OH-terminated amorphous SiO2 (4.1 OH nm⁻²), reaction O-H* + O-Ga(NMe2)2* → (O)2Ga(NMe2)* + HNMe2 (later ligand exchange; following O-H* + Ga(NMe2)3 → O-Ga(NMe2)2* + HNMe2; the grafted Ga is bonded to one O and one OH of the surface), 1.45 nm² cell | r2SCAN+rVV10 (remark: this method missed its lab check on barriers; one patch of a glass that a learned potential made; the starting surface has a lower form) | forward barrier relative to the initial state of the path 0.01 eV | reverse energy barrier from the product state before desorption 0.09 eV